DFT results

[r2SCAN meta-GGA] tetragonal VCo2Ga3 (space group P4/mmm): V-3d N(EF) per eV per V atom = 0.50, Co-3d N(EF) per eV per Co atom = 0.51, Ga-4s N(EF) per eV per Ga atom = 0.007, Ga-4p N(EF) per eV per Ga atom = 0.081